Computed values

compound & symmetry & case & method & result \\
\hline
vanadium zirconium platinum sulfide VZrPtS$_6$ & P3m1 & - & rVV10 & density of states within about 0.2 eV of the Fermi energy 0.321 states/eV per atom; degree of spin polarisation around E$_F$ 75.53 %; maximum local spin moment 1.192 Bohr magnetons \\
kotulskite (PdTe) & - & under uniaxial strain of +2.4% in the [1-100] direction & r2SCAN+rVV10 & density of states within about 0.2 eV of the Fermi energy 0.501 states/eV per atom; strain energy 1.999 meV atom⁻¹; uniaxial tensile stress (negative in compression) 1.292 GPa \\